Pb2WO5 [C2/m], temperature: 900, bands: hse06, carriers: electrons, doping: 19; perturbation theory (r2SCAN+U); electronic dielectric constant supplied to AMSET 4.2
chalcopyrite CdSiSb2, temperature: 600, bands: hse06, carriers: electrons, doping: 19; perturbation theory (r2SCAN); electronic dielectric constant supplied to AMSET 14.8
Mg2HgS3 [Fdd2]; perturbation theory (r2SCAN); electronic dielectric constant supplied to AMSET 4.9
YTa3S6 [P6322], temperature: 900, bands: hse06, carriers: holes, doping: 19; perturbation theory (r2SCAN); electronic dielectric constant supplied to AMSET 11.4
Mg4GeO6 [R-3m], temperature: 300, bands: hse06, carriers: electrons, doping: 19; perturbation theory (r2SCAN); electronic dielectric constant supplied to AMSET 3.0
AgGaAl2Sb2Te2 [P-4m2], temperature: 900, bands: hse06, carriers: electrons, doping: 19; perturbation theory (r2SCAN); electronic dielectric constant supplied to AMSET 9.7
Cd4BeTe5 [I-4]; perturbation theory (r2SCAN); electronic dielectric constant supplied to AMSET 7.5
MoTe2 [R-3m], temperature: 600, bands: hse06, carriers: holes, doping: 19; perturbation theory (r2SCAN); electronic dielectric constant supplied to AMSET 15.2